r²SCAN predicts that As substituting for Si at the Σ5 (310)[001] symmetric tilt grain boundary in diamond-cubic Si (charge 0e, solute coverage 1/0.94 nm⁻²) (remark: not checked against measurements; a carrier is delocalized, so it depends on the cell's size) has a segregation energy from a substitutional site in bulk Si (negative if bound) (most stable site) of -0.14 eV.